DFT results

1. 6-atom niobium cluster supported on monolayer HfS2 in the 1T phase, lowest form found, unreacted with the surface: PBEsol (remark: the same calculation in r2SCAN+rVV10 missed its lab check; rests on an intact structure that is metastable against reacting with the surface; the program warned about an electronic state) E_b = (E_slab + n E_atom − E_cluster/slab)/n 6.11 eV
2. amorphous In-Zn-O with In:Zn = 1:5, O atom (bonded to 4 Zn at 1.90 to 2.06 Å), defect-free, quenched sample 6: r2SCAN (remark: such values missed their lab check; a learned potential made the glass) nuclear quadrupole coupling constant C_Q of ¹⁷O -2.63 MHz, electric field gradient asymmetry parameter 0.83
3. the gas-phase dissociative ionization e⁻ + Pt(C2Me2)(CO)2 → Pt(C2Me2)(CO)⁺ + CO + 2 e⁻, C2Me2: 2-butyne: ωB97M-V//ωB97X-D3(BJ) (remark: not checked against measurements; far from the other functionals) thermochemical onset at 0 K 9.03 eV
4. a single Ir adatom on bare ZrN(100): transition-state theory on r2SCAN+rVV10 (remark: this method missed its lab check on barriers; the program warned about an electronic state; the prefactor is assumed, and may be tenfold off) single-path hopping rate in the most favorable direction at 25 °C 0.096 s⁻¹, single-path hopping rate in the most favorable direction at 100 °C 72 s⁻¹, single-path hopping rate in the most favorable direction at 250 °C 150000 s⁻¹, single-path hopping rate in the most favorable direction at 400 °C 1.1e+07 s⁻¹